Simulation summary

zinc-blende GaP (F-43m), Ti on Ga's site, charge 0, spin 1/2, about D2 symmetry, nucleus: P with 4 Ga at 2.36 Å, 5.96 Å from the atom with the most spin, mean of 4 alike
functional: HSE06
remark: the isotropic part lacks core polarization
isotropic ³¹P hyperfine coupling constant: -2.15 MHz
dipolar ³¹P hyperfine coupling T (A∥ = A<sub>iso</sub> + 2T): -0.48 MHz